{"formula": "Cu2CdSiSeSTe2", "sg": "P1", "xc": "hybrid DFT (HSE06)", "mean Se–neighbor distance (4 nearest neighbors) [Å]": 2.480}
{"formula": "MnC₂N₂SeS", "sg": "Cm, No. 8", "xc": "vdW-DF2", "remark": "not the ground state", "ΔH_f [eV atom⁻¹]": -0.07}
{"formula": "L12 Mn₃Pt", "sg": "Pm3̄m, No. 221", "case": "+1.2% uniaxial strain along [110]", "xc": "DFT (r2SCAN)", "ρ_calc [g cm⁻³]": 9.845, "mean NN distance [Å]": 2.754, "shortest bond length from Mn to its first coordination sphere [Å]": 2.754, "largest Mn–ligand distance in the first coordination shell [Å]": 2.856, "average Poisson strain [%]": -0.672}
{"formula": "MgSc₂B₆", "sg": "P6/mmm, No. 191", "xc": "PET-MAD-S 1.6 (machine-learned potential)", "remark": "without LO-TO splitting", "highest optical phonon frequency at Γ [cm⁻¹]": 688}
{"formula": "Cs2KLaI6", "sg": "Fm-3m", "xc": "DFT-PBEsol", "calculated energy gap [eV]": 3.37}
{"formula": "TaMo₅", "sg": "P4/mmm, No. 123", "xc": "hybrid DFT (HSE06)", "remark": "doubtful: it includes the strain energy of another functional's geometry", "ΔH_f [eV atom⁻¹]": -0.10}
{"formula": "LiSr₂CuO₄", "sg": "P4/mmm, No. 123", "xc": "hybrid DFT (HSE06)", "bulk modulus B [GPa]": 101}
{"formula": "ordered Ga₀.₅Al₁.₅NAs", "sg": "P3m1, No. 156", "xc": "SCAN", "mean density of states in a window of roughly ±0.2 eV centred on E_F [states/eV per atom]": 0.098}
{"formula": "Ba₂SrNb₂O₈", "sg": "R3̄m, No. 166", "case": "on the lattice of Ba2SrV2O8", "xc": "hybrid DFT (HSE06)", "calculated lowest direct band-gap energy E_dir [eV]": 6.292}
{"formula": "B₂PAs", "sg": "Pmc2₁, No. 26", "case": "+2.4% biaxial strain in the (001) plane", "xc": "PBEsol+D3(BJ)", "V/N [Å³ per atom]": 12.8}
{"formula": "BNbO₄", "sg": "F4̄3m, No. 216", "case": "+1% biaxial strain in the (001) plane", "xc": "DFT (r2SCAN)", "remark": "without LO-TO splitting", "highest optical phonon frequency at Γ [cm⁻¹]": 1125}
{"formula": "ordered Sn₀.₅Si₀.₁₂₅Ge₀.₃₇₅", "sg": "Pmm2, No. 25", "case": "+4.5% shear strain between [001] and [100]", "xc": "DFT (r2SCAN)", "calculated energy gap [eV]": 0.00}
{"formula": "MgHf₂Au₃", "sg": "P4/mmm, No. 123", "case": "at 10 GPa", "xc": "DFT (r2SCAN)", "remark": "without LO-TO splitting", "highest optical phonon frequency at Γ [cm⁻¹]": 278}
{"formula": "ordered Mg₀.₂₅Cd₀.₂₅Hg₀.₅Se", "sg": "I4̄2m, No. 121", "case": "-0.8% uniaxial strain along [100]", "xc": "hybrid DFT (HSE06)", "calculated lowest direct band-gap energy E_dir [eV]": 1.066, "E_strained − E_unstrained [meV atom⁻¹]": 0.152, "applied uniaxial stress (σ > 0 for tension) [GPa]": -0.209}
{"formula": "β-PbO", "sg": "Pbcm, No. 57", "case": "+1% biaxial strain in the (100) plane, other dimensions held", "xc": "DFT (LDA)", "remark": "without LO-TO splitting", "highest optical phonon frequency at Γ [cm⁻¹]": 427}
{"formula": "In3GaAlN5", "sg": "Cm", "xc": "DFT (LDA)", "V/N [Å³ per atom]": 13.3}
{"formula": "CdZn3Te4", "sg": "R3m", "case": "+1.5% uniaxial strain along [11-20]", "xc": "hybrid DFT (HSE06)", "calculated energy gap [eV]": 1.88}
{"formula": "Sc₂ZnSnO₆", "sg": "R3, No. 146", "case": "+1% uniaxial strain along [0001]", "xc": "DFT (r2SCAN)", "V/N [Å³ per atom]": 11.7}
{"formula": "Sn₇STe₆", "sg": "R3̄m, No. 166", "xc": "DFT (LDA)", "V/N [Å³ per atom]": 29.3}
{"formula": "tetragonal Ag₂CdI₄", "sg": "I4̄2m, No. 121", "xc": "r²SCAN+rVV10", "ΔH_f [eV atom⁻¹]": -0.67}
{"formula": "TaW2MoP4", "sg": "P3m1", "xc": "DFT-PBEsol", "lowest ω_opt(Γ) (< 0 if imaginary) [cm⁻¹]": 99.34, "ab-plane electron-phonon resistivity at 300 K [micro-ohm cm]": 18.55, "c-axis electron-phonon resistivity at 300 K [micro-ohm cm]": 14.30, "electron-phonon coupling strength λ": 0.314, "conduction-electron mean free path at 300 K [nm]": 8.016}
{"formula": "Li2ZnGeTe4", "sg": "I-42m", "xc": "PET-MAD-S 1.6 (machine-learned potential)", "ΔH_f [eV atom⁻¹]": -0.62}
{"formula": "ordered Ge₀.₃₇₅Si₀.₆₂₅", "sg": "P4̄m2, No. 115", "case": "+3.6% biaxial strain in the (110) plane, other dimensions held", "xc": "PET-OMat-S (machine-learned potential)", "E_strained − E_unstrained [meV atom⁻¹]": 28.61, "⟨σ_∥⟩ (tension positive) [GPa]": 5.484}
{"formula": "ZrGe", "sg": "Cmcm, No. 63", "xc": "SCAN", "ΔH_f [eV atom⁻¹]": -0.92}
{"formula": "NaRbK₂OI₂", "sg": "I4mm, No. 107", "xc": "N12", "m_e* [mₑ]": 0.35}
{"formula": "2H-BaNiO₃", "sg": "P6₃/mmc, No. 194", "case": "+1.5% biaxial strain in the (10-10) plane", "xc": "optB86b-vdW", "calculated energy gap [eV]": 1.04}
{"formula": "ordered Sr₀.₅Ca₀.₅PtGe₃", "sg": "Amm2, No. 38", "xc": "DFT (r2SCAN)", "ΔH_f [eV atom⁻¹]": -0.62}
{"formula": "Ni₉In₂Sb", "sg": "P3̄m1, No. 164", "xc": "BEEF-vdW", "ΔH_f [eV atom⁻¹]": -0.10}
{"formula": "L12 Pd₃Sn", "sg": "Pm3̄m, No. 221", "case": "+2.4% biaxial strain in the (001) plane", "xc": "hybrid DFT (HSE06)", "calculated energy gap [eV]": 0.00}
{"formula": "HfAuZn2", "sg": "F-43m", "xc": "hybrid DFT (HSE06)", "remark": "without LO-TO splitting", "highest optical phonon frequency at Γ [cm⁻¹]": 164}
{"formula": "ordered ZnS₀.₂Se₀.₈", "sg": "R3m, No. 160", "xc": "Stillinger-Weber (force field)", "remark": "without LO-TO splitting", "highest optical phonon frequency at Γ [cm⁻¹]": 438}
{"formula": "Sr6AlFeO2", "sg": "Fm-3m", "case": "-1.5% uniaxial strain along [111], other dimensions held", "xc": "DFT-PBEsol", "net magnetization [μ_B/atom]": 0.18}